formula  symmetry  method  reflectivity at 450 nm [%]  reflectivity at 550 nm [%]  reflectivity at 633 nm [%]  reflectivity at 650 nm [%]
CaAg4As2  R-3m  DFT (r2SCAN)  44  50  50  50